Simulation summary

optB88-vdW gives InPtF$_{6}$ (C2/m) a formation energy per atom of -1.9 eV per atom.
r2SCAN gives PdPtAuTa (I$\bar{4}$m2) a formation energy per atom of -0.4 eV per atom.
SevenNet-0 (machine-learned potential) predicts that Sn$_{3}$NO$_{4}$F$_{3}$ (R3) has a formation energy per atom of -1.4 eV per atom.
PBEsol gives Al$_{5}$TaTi$_{2}$ (I4/mmm) a formation energy per atom of -0.3 eV per atom.
SG4 predicts that Ga$_{2}$AgLiTe$_{4}$ (I$\bar{4}$) (remark: doubtful: it includes the strain energy of another functional's geometry) has a formation energy per atom of -0.4 eV per atom.
HSE06 predicts that Cu$_{2}$Ge$_{4}$Sb$_{5}$As (Cm) has a formation energy per atom of 0.0 eV per atom.
PBEsol gives LuNaSSe (R-3m) a formation energy per atom of -1.6 eV per atom.
MACE-MPA-0 (machine-learned potential) predicts that ZnRhSr$_{2}$ (R3m) has a formation energy per atom of -0.4 eV per atom.
LDA gives Zn$_{2}$Sn$_{4}$S$_{3}$Se$_{3}$ (P3m1) a formation energy per atom of -0.4 eV per atom.
PBEsol gives PbZnSnS3 (P3m1) a formation energy per atom of -0.5 eV per atom.
WC gives Na2H2SSe (Pm) (remark: doubtful: it includes the strain energy of another functional's geometry) a formation energy per atom of -0.6 eV per atom.
revTPSS gives Cd2MgSeTe2 (Imm2) (remark: doubtful: it includes the strain energy of another functional's geometry) a formation energy per atom of -0.6 eV per atom.
LDA gives Cd$_{3}$Mg$_{2}$S$_{3}$Te$_{2}$ (R3m) (remark: doubtful: it includes the strain energy of another functional's geometry) a formation energy per atom of -0.7 eV per atom.
SevenNet-0 (machine-learned potential) gives Hf2ZrTiO8 (Cmm2) a formation energy per atom of -3.4 eV per atom.
LDA gives BiSn$_{4}$Mg$_{2}$As$_{3}$ (Cm) (remark: doubtful: it includes the strain energy of another functional's geometry) a formation energy per atom of -0.1 eV per atom.
r2SCAN gives Al$_{6}$As$_{5}$Sb (Pmm2) a formation energy per atom of -0.6 eV per atom.
r2SCAN gives MoWSi (Pmmn) a formation energy per atom of -0.2 eV per atom.
optB88-vdW predicts that HfZrMoRh (P4mm) has a formation energy per atom of -0.5 eV per atom.
RPA@r2SCAN predicts that VCuRh$_{2}$ (Fm$\bar{3}$m) has a formation energy per atom of -0.3 eV per atom.
PBEsol+D3(BJ) gives Zn$_{6}$SeTe$_{5}$ (R3) (remark: doubtful: it includes the strain energy of another functional's geometry) a formation energy per atom of -0.3 eV per atom.
MS-PBEl gives Sc$_{3}$LuC$_{2}$Cl$_{4}$ (Pm) (remark: doubtful: it includes the strain energy of another functional's geometry) a formation energy per atom of -1.6 eV per atom.
PBEsol gives PoAlGaTe$_{4}$ (I$\bar{4}$) a formation energy per atom of -0.3 eV per atom.
PBEsol predicts that Ba$_{2}$N$_{2}$Te (C2/m) has a formation energy per atom of -1.0 eV per atom.
vdW-DF2 predicts that Sc$_{3}$H$_{2}$FBr$_{3}$I$_{3}$ (Cm) has a formation energy per atom of -1.7 eV per atom.